DFT results

Within r2SCAN+rVV10, the band of the Si-O stretch of OH bonded to Si (mixed with the bend of OH bonded to Si; motion of the slab's own bonds; the lower in wavenumber of 2 such; one mode per cell) at the reacting site before the step O-Hf(C5H5)2Cl* + H2O → O-Hf(C5H5)2(OH)* + HCl (earlier: HfCp2Cl2 binds at O-H and loses Cl as HCl) on SiO2(101) (α-cristobalite, 4.9 single silanols/nm²) (supercell cross-section 1.6 nm²) (remark: such values missed their lab check in r2SCAN+rVV10) is found to have a band position (harmonic approximation) of 889 cm-1.